Simulation summary

crystal & space group & system & functional & result \\
\hline
Pt$_4$Al & I4/m & - & EAM (force field) & highest zone-centre vibration of the computed cell 280.1 cm⁻¹ \\
Tl$_2$PtBr$_4$Cl$_2$ & I4/mmm & - & PET-OMAD-S (machine-learned potential) & highest zone-centre vibration of the computed cell 331.0 cm⁻¹ \\
CaFeOS & P2$_1$ & biaxial ε$_∥$ = +1.2%, (100) plane & PET-OMat-S+D3(BJ) (machine-learned potential) & highest zone-centre vibration of the computed cell 535.3 cm⁻¹; energy relative to the unstrained cell 2.151 meV/atom; mean in-plane stress, positive in tension 1.553 GPa \\
Ga$_3$BN$_4$ & P$\bar{4}$3m & - & DFT (r2SCAN) & highest zone-centre vibration of the computed cell 750.2 cm⁻¹; energy of mixing from GaN and BN in the F-43m structure 205.4 meV/atom \\
InGa3As3N & Pm & - & DFT-PBEsol & highest zone-centre vibration of the computed cell 553.8 cm⁻¹; energy of mixing from InGa3As4 and InGa3N4 in the Pm structure 81.24 meV/atom \\
LiFeF$_4$ & Cmmm & uniaxial strain ∥ [100]: +1.6% & DFT (r2SCAN) & highest zone-centre vibration of the computed cell 532.1 cm⁻¹; largest spin moment on one atom 4.122 μB; energy relative to the unstrained cell 1.419 meV/atom; uniaxial stress, positive in tension 2.574 GPa \\
KGaTe$_2$ & I4/mcm & - & DFT-PBEsol & highest zone-centre vibration of the computed cell 222.7 cm⁻¹ \\
WPt2Co & Cmmm & - & SevenNet-l3i5 (machine-learned potential) & highest zone-centre vibration of the computed cell 183.5 cm⁻¹ \\
ordered Sr$_{0.25}$Ca$_{0.75}$Te & Cmmm & - & r2SCAN+D3(BJ)-ATM & highest zone-centre vibration of the computed cell 213.8 cm⁻¹ \\
CoPO4 & C2/m & - & HSE06+D3(BJ) & highest zone-centre vibration of the computed cell 852.7 cm⁻¹ \\
Ca$_2$SF$_2$ & I4/mmm & - & DFT-PBEsol & highest zone-centre vibration of the computed cell 418.1 cm⁻¹ \\
ordered K$_{0.25}$Rb$_{0.75}$SrAs & I4mm & - & hybrid DFT (HSE06) & highest zone-centre vibration of the computed cell 166.9 cm⁻¹ \\